{"formula": "aminated monoclinic HfO2(001), with 3.8 bridging NH2 and 3.8 bridging OH per nm²", "case": "F atom (bonded to Mo; accepting an H bond from N, accepting an H bond from O; one of 4 alike) of intact adsorbed MoF6, coverage 0.95 per nm²", "xc": "r²SCAN+rVV10", "remark": "the surface is metastable, as it has a lower form; at best metastable, as a reacted form is lower", "bond length d(F-Mo) [Å]": 1.92, "length of the hydrogen bond accepted from oxygen, measured between H and the acceptor [Å]": 1.75, "length of the hydrogen bond accepted from nitrogen, measured between H and the acceptor [Å]": 1.94, "height above the topmost non-hydrogen atom of the adsorbate-free surface [Å]": 1.7}